Relaxed structures from a DFT study of these cases:
- an As dangling bond (backed by one Al, one Ga and one In) with added S near the interface of Al2O3 on As-terminated In0.5Ga0.5As(001)
- an As dangling bond (backed by one Al, one Ga and one In) near the interface of Al2O3 on As-terminated In0.5Ga0.5As(001)

They can include metastable forms and reference structures, such as a clean host or a free molecule. Learned potentials proposed many of the starting structures, and made any amorphous part.

A periodic cell (Al58As56Ga24H3In24O81S, charge -1), relaxed in HSE06:
247
Lattice="11.849 0 0 0 11.7451 0 -0.5169 -0.4714 31.2563" pbc="T T T"
S 4.298 5.724 0.023
As 4.071 3.43 0.145
As 1.024 0.659 0.284
As 8.209 7.703 0.304
As 8.29 1.865 0.387
As 10.716 4.751 0.421
As 0.646 6.497 0.478
As 3.579 9.319 0.619
As 9.719 9.632 0.67
In 0.065 2.698 1.607
In 5.916 8.706 1.556
In 6.083 2.663 1.686
Ga 2.801 11.436 1.653
Ga 2.714 5.952 1.792
Ga 8.753 11.689 1.823
Ga 9.097 5.863 1.896
In 11.77 8.584 1.934
As 4.332 1.175 3.088
As 10.283 1.327 3.243
As 1.666 4.128 3.171
As 7.51 4.328 3.156
As 4.325 7.225 3.228
As 7.412 10.114 3.244
As 1.516 10.083 3.333
As 10.257 7.204 3.546
Ga 3.026 2.677 4.612
Ga 8.844 2.786 4.632
In 0.057 5.556 4.72
In 5.83 5.662 4.682
Ga 2.922 8.616 4.732
In 5.804 11.537 4.722
Ga 8.772 8.685 4.793
In 11.763 11.566 4.763
As 1.588 1.289 6.149
As 7.44 1.313 6.12
As 4.281 4.167 6.169
As 10.188 4.208 6.177
As 1.549 7.133 6.185
As 7.389 7.17 6.183
As 4.245 10.088 6.232
As 10.158 10.124 6.241
In -0.049 2.73 7.61
Ga 2.896 5.655 7.612
Ga 8.8 5.716 7.609
In -0.079 8.601 7.641
Ga 8.782 11.614 7.629
In 5.87 2.733 7.653
In 5.832 8.623 7.692
Ga 2.887 11.571 7.663
As 4.255 1.289 9.144
As 10.168 1.302 9.091
As 1.501 4.234 9.096
As 7.427 4.26 9.106
As 4.22 7.126 9.106
As 10.137 7.172 9.121
As 1.498 10.098 9.117
As 7.425 10.145 9.115
Ga 8.808 2.788 10.53
Ga 2.863 2.779 10.559
In -0.14 5.664 10.562
In 5.792 5.687 10.594
Ga 2.85 8.589 10.557
Ga 8.777 8.679 10.581
In -0.111 11.572 10.566
In 5.846 11.576 10.627
As 1.446 1.361 12.011
As 7.437 1.387 12.041
As 1.428 7.146 12.023
As 7.366 7.205 12.026
As 4.253 10.029 12.013
As 4.197 4.221 12.088
As 10.144 4.187 12.07
As 10.15 10.146 12.07
Ga 2.851 -0.177 13.314
Ga 8.713 5.691 13.418
Ga 8.823 -0.036 13.501
Ga 2.73 5.653 13.502
In -0.126 8.629 13.52
In -0.114 2.764 13.617
In 5.853 2.813 13.572
In 5.809 8.614 13.611
As 4.178 1.239 14.807
As 1.47 10.238 14.828
As 10.018 7.132 14.885
As 7.454 10.259 14.903
As 4.054 7.109 14.954
As 7.35 4.414 15.068
As 10.169 1.337 15.17
As 1.418 4.239 15.158
Ga 8.828 8.775 16.323
Ga 2.882 8.852 16.287
In 5.664 -0.209 16.366
Ga 2.802 2.512 16.421
Ga 8.727 2.937 16.481
In 11.555 5.779 16.5
In -0.049 -0.241 16.613
In 5.546 5.707 16.593
As 0.776 7.974 17.507
As 6.602 7.975 17.506
H 8.438 0.341 17.753
As 2.145 0.568 17.802
As 7.326 1.373 17.759
As 4.567 3.51 17.781
As 10.681 9.467 17.928
As 4.706 9.604 17.861
As 9.968 4.535 18.246
H 1.104 7.688 18.957
Al 2.975 3.968 19.433
O 9.571 -0.23 19.734
O 1.372 4.677 19.731
O 6.849 5.917 19.824
O -0.045 1.972 19.943
Al -0.199 3.759 19.857
Al 6.887 7.863 19.904
Al 8.602 5.736 19.984
Al 1.529 1.065 20.08
Al 7.424 1.762 20.186
O 6.91 9.633 20.186
O 4.483 0.379 20.309
O 8.738 7.511 20.401
Al 10.359 1.069 20.49
O 9.09 2.356 20.51
O 3.78 5.193 20.541
Al 8.292 10.696 20.511
O 2.704 2.518 20.642
Al 5.583 10.837 20.594
Al 4.463 1.991 20.747
O 6.064 2.815 20.696
O 7.08 0.184 20.927
Al 5.437 5.769 20.863
Al 2.086 5.868 21.018
O 5.409 7.535 21.063
O 1.069 -0.103 21.278
O 2.586 7.548 21.38
O 11.105 3.879 21.575
O 8.704 4.984 21.611
O 0.343 6.409 21.561
Al 9.783 8.281 21.67
O 11.479 8.908 21.839
O 9.081 9.913 21.883
Al 9.284 3.339 22.009
Al 4.099 8.337 21.987
O 4.686 10.054 21.985
O 10.445 0.77 22.266
Al 6.141 3.351 22.446
O 6.197 5.151 22.387
Al 1.027 7.871 22.363
Al 0.572 10.422 22.369
O 4.374 2.695 22.473
O 1.941 4.795 22.472
O 7.75 2.565 22.643
Al 0.14 5.016 22.604
Al 2.674 3.234 22.714
Al 7.873 5.918 22.93
O 9.223 7.199 22.987
O 1.857 9.413 23.012
Al 9.66 10.893 23.237
Al 11.365 1.878 23.304
O 1.188 2.471 23.263
Al 4.739 11.009 23.546
O 5.832 0.777 23.741
O 10.049 3.023 23.654
O 4.054 7.726 23.685
O 11.339 10.763 23.822
O 8.418 0.093 24.044
O 1.187 7.29 24.049
O 3.486 0.545 24.069
Al 7.386 1.542 24.059
O 7.034 7.089 24.199
O 6.083 3.162 24.287
O 11.373 5.197 24.28
O 6.077 10.05 24.339
Al 4.582 1.972 24.428
O 8.259 4.876 24.393
Al 2.52 8.575 24.526
O 8.972 9.491 24.504
O 3.174 3.342 24.575
Al 8.736 7.766 24.613
Al 5.339 7.178 24.753
O 3.697 9.988 24.787
Al 9.909 4.297 24.886
O -0.069 1.435 24.967
Al 7.64 10.503 24.957
Al 6.637 4.606 25.129
Al 1.46 2.445 25.153
O 5.081 5.476 25.264
Al 0.774 6.065 25.291
Al -0.194 -0.232 25.398
Al 2.953 -0.272 25.612
Al 3.539 4.639 25.797
O 7.756 1.655 25.893
O 2.445 5.954 25.888
Al 5.25 9.86 25.942
O 1.291 10.797 25.934
O 9.499 7.041 25.955
O 2.396 1.346 26.189
O 4.87 2.068 26.247
O 0.917 3.771 26.157
O 5.272 8.108 26.259
O 2.151 8.498 26.274
O 9.785 3.456 26.429
O 10.266 0.103 26.485
Al 9.4 1.685 26.641
O 7.033 10.254 26.578
O 6.794 4.095 26.774
O 4.349 11.134 26.796
Al 6.452 2.346 26.909
O 0.254 6.737 26.852
Al 10.557 7.578 27.216
O 11.084 9.287 27.245
Al 1.074 9.613 27.337
O 3.331 3.893 27.438
Al 2.089 7.054 27.409
Al 3.37 2.071 27.474
Al 1.077 3.709 27.912
Al 5.164 7.659 27.996
Al 10.544 10.852 27.986
O 3.76 6.611 28.141
Al 9.622 3.747 28.3
Al 6.695 4.903 28.344
Al 7.62 10.07 28.251
O 9.224 1.997 28.379
O 6.546 6.64 28.402
O 8.339 8.526 28.418
O 0.382 11.151 28.381
O 1.724 2.121 28.523
O 6.735 2.151 28.632
O 11.302 4.141 28.613
O 1.726 8.485 28.626
Al 4.672 11.241 28.562
O 4.355 1.315 28.735
O 1.621 5.334 28.686
O 4.663 9.203 28.71
O 8.965 11.174 28.692
O 8.406 4.964 28.766
O 10.307 6.79 28.806
Al 3.528 5.038 28.965
O 6.461 11.236 28.963
O 5.257 4.238 29.074
Al 8.401 6.909 29.1
O 2.911 11.035 29.134
Al 1.498 0.471 29.337
Al 7.859 0.843 29.289
Al -0.135 5.746 29.333
Al 3.031 9.286 29.555
Al 5.275 2.518 29.689
H 9.622 9.392 30.5

A periodic cell (Al58As56Ga24H3In24O81S, charge -1), relaxed in HSE06:
247
Lattice="11.849 0 0 0 11.7451 0 -0.5169 -0.4714 31.2563" pbc="T T T"
As 0.952 0.734 0.245
As 3.865 4.227 0.235
As 7.955 2.013 0.265
As 8.134 7.737 0.265
As 10.648 4.798 0.408
As 0.695 6.415 0.528
As 3.45 9.42 0.669
As 9.631 9.666 0.67
In 5.745 8.607 1.508
In 11.765 2.716 1.578
Ga 2.703 11.533 1.637
In 5.715 3.005 1.726
Ga 8.496 11.697 1.762
Ga 9.019 5.926 1.86
In 11.749 8.567 1.87
Ga 2.6 5.508 1.962
As 4.149 1.311 3.079
As 10.069 1.33 3.13
As 7.422 4.402 3.144
As 4.146 7.104 3.159
As 7.211 10.094 3.193
As 1.412 10.121 3.296
As 1.312 4.028 3.4
As 10.157 7.28 3.511
Ga 8.693 2.79 4.594
Ga 2.833 2.675 4.72
In 5.709 5.694 4.688
Ga 2.79 8.582 4.656
In 5.656 11.597 4.653
In 11.588 11.569 4.672
In 11.669 5.626 4.826
Ga 8.639 8.726 4.755
As 7.308 1.319 6.091
As 4.118 10.091 6.15
As 1.405 1.238 6.159
As 4.167 4.182 6.178
As 10 4.189 6.204
As 1.436 7.156 6.187
As 7.28 7.195 6.169
As 10.031 10.146 6.212
In 5.754 2.737 7.648
In 11.673 2.74 7.611
Ga 2.79 5.674 7.612
Ga 8.65 5.72 7.623
In 11.652 8.629 7.624
Ga 2.754 11.532 7.635
Ga 8.664 11.628 7.609
In 5.715 8.664 7.65
As 4.137 1.268 9.105
As 10.057 1.301 9.084
As 1.4 4.237 9.079
As 7.304 4.257 9.116
As 4.128 7.148 9.084
As 10.033 7.175 9.098
As 1.391 10.088 9.12
As 7.321 10.152 9.095
Ga 2.772 2.773 10.535
Ga 8.713 2.791 10.526
In 11.618 5.675 10.544
In 5.747 -0.159 10.606
In 5.688 5.707 10.591
Ga 2.76 8.587 10.552
Ga 8.681 8.682 10.563
In 11.645 11.583 10.56
As 1.371 1.359 12
As 7.354 1.38 12.026
As 1.35 7.136 12.011
As 7.289 7.203 12.017
As 4.174 10.028 11.994
As 4.115 4.211 12.07
As 10.071 4.184 12.05
As 10.067 10.139 12.053
Ga 2.788 -0.178 13.305
Ga 8.651 5.687 13.402
Ga 8.75 -0.039 13.486
Ga 2.663 5.646 13.491
In -0.197 8.627 13.504
In -0.176 2.772 13.605
In 5.792 2.819 13.561
In 5.741 8.627 13.598
As 4.136 1.23 14.792
As 1.411 10.226 14.807
As 3.996 7.11 14.93
As 9.961 7.121 14.871
As 7.394 10.259 14.897
As 10.115 1.329 15.149
As 1.37 4.231 15.147
As 7.31 4.405 15.057
Ga 8.77 8.764 16.305
Ga 2.841 8.856 16.272
In 5.616 -0.208 16.379
Ga 2.779 2.511 16.409
Ga 8.69 2.921 16.478
In 11.516 5.779 16.482
In -0.098 -0.246 16.594
In 5.507 5.719 16.557
As 0.728 7.977 17.487
As 6.565 7.968 17.504
As 4.575 3.524 17.723
H 8.417 0.324 17.752
As 2.118 0.541 17.751
As 7.307 1.36 17.784
As 10.626 9.463 17.903
As 4.664 9.59 17.858
As 9.992 4.512 18.254
H 1.043 7.682 18.939
Al 3.03 3.96 19.42
O 9.634 -0.21 19.74
O 1.429 4.679 19.745
O 6.896 5.917 19.826
O 0.009 1.985 19.941
Al -0.144 3.768 19.865
Al 6.93 7.864 19.898
Al 1.582 1.069 20.037
Al 8.647 5.73 19.983
Al 7.47 1.759 20.216
O 6.967 9.64 20.172
O 4.563 0.361 20.329
O 8.788 7.506 20.393
Al 10.422 1.083 20.504
O 9.14 2.357 20.532
O 2.774 2.477 20.519
O 3.84 5.18 20.54
Al 8.364 10.691 20.502
Al 5.669 10.842 20.648
O 6.091 2.792 20.726
Al 4.487 1.969 20.779
Al 5.489 5.769 20.869
O 7.164 0.177 20.969
Al 2.156 5.854 21.025
O 5.467 7.537 21.075
O 1.139 -0.091 21.256
O 2.657 7.537 21.38
O 11.17 3.878 21.595
O 8.76 4.982 21.613
O 0.41 6.405 21.573
Al 9.857 8.268 21.653
O -0.29 8.913 21.809
O 9.157 9.899 21.868
Al 9.349 3.345 22.027
Al 4.157 8.343 22.001
O 4.768 10.053 22.023
O 10.53 0.78 22.282
Al 1.102 7.883 22.34
Al 0.661 10.428 22.343
O 6.248 5.145 22.394
O 4.384 2.704 22.491
Al 6.173 3.346 22.469
O 2.012 4.81 22.505
Al 0.205 5.016 22.622
O 7.803 2.585 22.653
Al 2.749 3.294 22.891
Al 7.93 5.913 22.929
O 9.295 7.187 22.977
O 1.962 9.43 22.981
Al 9.749 10.874 23.217
Al 11.443 1.886 23.337
O 1.266 2.488 23.345
Al 4.81 11.009 23.582
O 5.902 0.79 23.734
O 10.118 3.028 23.682
O 4.115 7.734 23.702
O 11.424 10.731 23.804
O 8.493 0.057 24.009
Al 7.486 1.512 24.024
O 1.223 7.357 24.039
O 3.562 0.538 24.135
O 7.1 7.089 24.195
O 6.117 3.173 24.312
O -0.403 5.201 24.302
O 8.317 4.876 24.4
O 6.16 10.067 24.368
Al 4.658 1.957 24.483
Al 2.59 8.599 24.529
O 9.065 9.468 24.502
Al 8.815 7.746 24.608
O 3.264 3.329 24.67
Al 5.409 7.194 24.768
O 3.786 9.984 24.831
Al 9.97 4.314 24.915
O 0 1.382 24.989
Al 7.742 10.485 24.961
Al 6.689 4.625 25.136
Al 1.527 2.378 25.259
O 5.134 5.497 25.278
Al 0.788 6.17 25.273
Al -0.119 -0.294 25.392
Al 3.046 -0.293 25.683
O 7.907 1.677 25.817
Al 3.608 4.659 25.87
O 2.421 5.884 25.857
O 9.576 7.005 25.943
O 1.374 10.749 25.932
Al 5.357 9.864 25.978
O 2.497 1.301 26.295
O 4.963 1.99 26.291
O 0.967 3.64 26.282
O 5.394 8.117 26.28
O 2.229 8.441 26.274
O 10.343 0.061 26.484
O 9.871 3.468 26.46
Al 9.534 1.683 26.623
O 7.15 10.261 26.591
Al 6.575 2.323 26.809
O 6.842 4.083 26.775
O 0.286 6.753 26.86
O 4.442 11.097 26.874
Al 10.575 7.569 27.252
O 11.156 9.265 27.254
Al 1.154 9.548 27.333
Al 2.142 6.973 27.417
O 3.475 3.872 27.493
Al 3.506 2.046 27.579
Al 1.172 3.673 28.006
O 3.865 6.505 27.965
Al 5.226 7.603 27.999
Al 10.652 10.835 27.989
Al 9.737 3.711 28.337
O 8.453 8.441 28.35
Al 7.722 9.995 28.256
O 9.407 1.937 28.387
Al 6.771 4.828 28.382
O 6.602 6.566 28.417
O 0.488 11.117 28.38
O 6.924 1.963 28.453
O 1.868 2.103 28.619
O 1.801 8.427 28.627
Al 4.767 11.183 28.646
O -0.449 4.104 28.708
O 1.696 5.358 28.675
O 9.073 11.102 28.716
O 8.487 4.908 28.771
O 10.376 6.749 28.836
O 4.704 9.113 28.774
O 4.473 1.29 28.897
Al 3.691 5.02 28.989
O 6.561 11.112 29.021
Al 8.462 6.845 29.108
Al 8.025 0.777 29.241
O 5.444 4.01 29.177
O 2.99 11.006 29.177
Al 1.578 0.444 29.36
Al -0.045 5.736 29.365
Al 3.068 9.245 29.589
Al 5.67 2.306 29.725
H 9.515 9.447 30.498
S 4.088 5.867 31.02

A periodic cell (Al58As56Ga24H3In24O81S, net moment 1 μB), relaxed in HSE06:
247
Lattice="11.849 0 0 0 11.7451 0 -0.5169 -0.4714 31.2563" pbc="T T T"
S 4.283 5.71 0.012
As 4.078 3.415 0.144
As 1.026 0.666 0.292
As 8.241 7.678 0.308
As 8.296 1.868 0.372
As 10.71 4.756 0.411
As 0.642 6.5 0.443
As 4.085 9.894 0.603
As 9.715 9.634 0.661
In 0.043 2.711 1.6
In 6.112 2.701 1.672
In 6.073 8.605 1.697
Ga 2.673 5.872 1.763
Ga 2.78 11.647 1.786
Ga 8.762 11.701 1.814
Ga 9.127 5.866 1.915
In 11.762 8.581 1.914
As 4.382 1.266 3.159
As 10.283 1.34 3.236
As 1.647 4.118 3.188
As 7.529 4.351 3.153
As 4.261 7.237 3.167
As 1.55 10.075 3.287
As 7.466 10.149 3.3
As 10.278 7.223 3.557
Ga 8.856 2.804 4.644
Ga 3.044 2.733 4.665
In 0.067 5.578 4.741
In 5.848 5.708 4.651
Ga 2.937 8.647 4.743
In -0.056 11.585 4.736
Ga 8.819 8.712 4.833
In 5.821 11.555 4.761
As 1.603 1.303 6.144
As 7.46 1.339 6.131
As 4.307 4.234 6.171
As 10.199 4.221 6.181
As 1.569 7.157 6.184
As 7.4 7.197 6.176
As 4.258 10.1 6.241
As 10.209 10.156 6.248
Ga 8.81 -0.108 7.637
In -0.036 2.741 7.618
Ga 2.913 5.694 7.632
Ga 8.805 5.73 7.613
In 5.885 2.77 7.657
In -0.052 8.622 7.661
In 5.85 8.639 7.708
Ga 2.897 11.591 7.674
As 4.27 1.315 9.134
As 10.186 1.321 9.1
As 1.515 4.254 9.089
As 7.441 4.283 9.113
As 4.237 7.15 9.12
As 10.149 7.189 9.113
As 1.519 10.12 9.129
As 7.447 10.167 9.11
Ga 8.821 2.806 10.54
In -0.098 -0.157 10.58
In 5.862 -0.147 10.625
Ga 2.875 2.799 10.56
In -0.129 5.68 10.564
In 5.805 5.704 10.61
Ga 2.867 8.611 10.575
Ga 8.792 8.696 10.584
As 1.46 1.38 12.011
As 7.449 1.403 12.041
As 1.438 7.163 12.021
As 7.382 7.224 12.027
As 4.273 10.051 12.014
As 4.207 4.234 12.09
As 10.158 4.205 12.071
As 10.162 10.158 12.073
Ga 2.864 -0.162 13.316
Ga 8.724 5.708 13.423
Ga 8.833 -0.024 13.505
Ga 2.738 5.668 13.504
In -0.117 8.64 13.529
In -0.104 2.778 13.621
In 5.862 2.825 13.578
In 5.823 8.629 13.617
As 4.187 1.251 14.808
As 1.482 10.252 14.826
As 10.029 7.145 14.891
As 7.466 10.271 14.907
As 4.064 7.122 14.951
As 7.358 4.426 15.065
As 10.177 1.349 15.168
As 1.427 4.254 15.158
Ga 8.838 8.788 16.331
Ga 2.889 8.861 16.287
In 5.671 -0.2 16.366
Ga 2.806 2.524 16.418
Ga 8.735 2.949 16.48
In 11.562 5.788 16.507
In -0.043 -0.232 16.613
In 5.552 5.715 16.593
As 0.786 7.984 17.505
As 6.609 7.981 17.506
H 8.441 0.352 17.745
As 7.329 1.384 17.748
As 2.151 0.58 17.8
As 4.567 3.518 17.783
As 10.693 9.478 17.935
As 4.714 9.612 17.861
As 9.969 4.533 18.24
H 1.123 7.703 18.955
Al 2.967 3.965 19.432
O 9.552 -0.246 19.729
O 1.362 4.667 19.733
O 6.839 5.909 19.823
O -0.054 1.954 19.941
Al -0.207 3.742 19.852
Al 6.877 7.853 19.906
Al 8.594 5.728 19.978
Al 1.523 1.051 20.082
Al 7.413 1.753 20.175
O 6.894 9.619 20.194
O 4.458 0.367 20.31
O 8.73 7.5 20.399
Al 10.346 1.052 20.481
O 9.081 2.341 20.502
O 3.768 5.183 20.548
Al 8.273 10.685 20.512
Al 5.561 10.822 20.582
Al 4.455 1.98 20.744
O 2.693 2.516 20.66
O 6.053 2.806 20.69
O 7.059 0.176 20.912
Al 5.426 5.758 20.862
Al 2.073 5.858 21.023
O 5.396 7.522 21.066
O 1.069 -0.118 21.28
O 2.57 7.537 21.391
O 11.095 3.862 21.57
O 8.696 4.971 21.604
O 0.329 6.398 21.569
Al 9.774 8.271 21.667
O 11.469 8.897 21.845
O 9.069 9.902 21.881
Al 9.274 3.324 21.998
Al 4.085 8.323 21.989
O 4.666 10.041 21.981
O 10.435 0.749 22.258
Al 6.133 3.339 22.44
O 6.189 5.138 22.387
Al 1.012 7.855 22.378
Al 0.565 10.408 22.369
O 4.37 2.676 22.476
O 1.927 4.78 22.474
O 7.74 2.551 22.635
Al 0.126 4.999 22.6
Al 2.66 3.211 22.679
Al 7.867 5.906 22.921
O 9.213 7.186 22.985
O 1.84 9.396 23.03
Al 9.655 10.885 23.228
Al 11.356 1.859 23.293
O 1.18 2.45 23.252
Al 4.725 10.994 23.538
O 10.037 3 23.645
O 5.822 0.758 23.74
O 4.039 7.714 23.691
O 11.332 10.755 23.822
O 8.409 0.079 24.038
Al 7.377 1.526 24.047
O 3.473 0.527 24.068
O 1.173 7.272 24.07
O 7.025 7.07 24.202
O 6.077 3.147 24.285
O 11.359 5.179 24.277
O 6.062 10.031 24.332
Al 4.57 1.959 24.411
O 8.254 4.862 24.385
Al 2.505 8.557 24.539
O 8.963 9.477 24.506
O 3.161 3.325 24.567
Al 8.725 7.754 24.607
Al 5.331 7.166 24.747
O 3.682 9.971 24.796
Al 9.897 4.275 24.869
Al 7.627 10.488 24.946
O -0.08 1.43 24.965
Al 1.456 2.438 25.134
Al 6.629 4.599 25.114
O 5.071 5.464 25.26
Al 0.767 6.024 25.297
Al -0.198 -0.238 25.391
Al 2.939 -0.285 25.609
Al 3.531 4.624 25.78
O 7.751 1.64 25.884
O 2.443 5.944 25.895
Al 5.237 9.849 25.932
O 9.481 7.035 25.958
O 1.276 10.786 25.951
O 0.914 3.773 26.141
O 2.378 1.335 26.184
O 4.857 2.05 26.24
O 5.265 8.096 26.257
O 2.14 8.487 26.303
O 9.779 3.44 26.418
O 10.264 0.089 26.485
Al 9.395 1.669 26.625
O 7.018 10.251 26.572
O 6.787 4.083 26.761
O 4.336 11.119 26.799
Al 6.444 2.335 26.885
O 0.246 6.708 26.867
Al 10.551 7.564 27.203
O 11.078 9.269 27.258
Al 1.06 9.6 27.349
O 3.324 3.88 27.429
Al 2.084 7.027 27.41
Al 3.365 2.06 27.454
Al 1.069 3.698 27.897
Al 5.166 7.638 27.984
Al 10.53 10.84 27.98
O 3.756 6.603 28.152
Al 7.601 10.068 28.243
Al 9.614 3.735 28.275
Al 6.689 4.878 28.333
O 9.214 1.986 28.367
O 6.543 6.617 28.399
O 8.302 8.523 28.435
O 0.364 11.134 28.404
O 1.711 2.113 28.517
O 6.721 2.141 28.615
O 11.292 4.133 28.598
Al 4.667 11.245 28.553
O 4.333 1.306 28.732
O 1.618 5.322 28.674
O 1.713 8.46 28.666
O 4.655 9.174 28.715
O 8.952 11.166 28.688
O 8.399 4.947 28.76
O 10.285 6.785 28.795
Al 3.523 5.019 28.946
O 6.447 11.233 28.962
O 5.247 4.227 29.069
Al 8.383 6.892 29.069
O 2.896 11.019 29.125
Al 1.488 0.47 29.326
Al 7.856 0.844 29.268
Al -0.144 5.746 29.29
Al 3.03 9.275 29.516
Al 5.266 2.507 29.67
H 9.596 9.385 30.484
